{"formula": "low-density amorphous InGaZnO4 (5.24 g/cm³)", "case": "In atom (neighbours O at 2.10, 2.10, 2.12, 2.19 and 2.23 Å; nearest metal Zn at 2.98 Å; 3.66 Å from the defect) at an O vacancy holding one H (charge 0; as H on metal; the missing O was bonded to 1 In, 1 Ga and 1 Zn; nearest metals Zn at 1.9 Å, In at 2.3 Å, Ga at 3.2 Å, In at 3.7 Å and In at 3.8 Å)", "xc": "r²SCAN", "remark": "not checked against measurements; a learned potential made the glass; it may ionize in a larger cell; this method's Ga and In couplings were 30 to 70% too small in two measured radicals; the isotropic part lacks core polarization; this form is never the stable one in HSE06", "isotropic ¹¹⁵In hyperfine coupling [MHz]": 474, "principal ¹¹⁵In hyperfine value (smallest in size) [MHz]": 471, "principal ¹¹⁵In hyperfine value (middle in size) [MHz]": 471, "principal ¹¹⁵In hyperfine value (largest in size) [MHz]": 481}